Computed values

Task: estimate the r²SCAN result for AgKIn₂O₂ (Cm).
Answer: mean distance from the Ag site to its 3 nearest neighbours 2.840 Å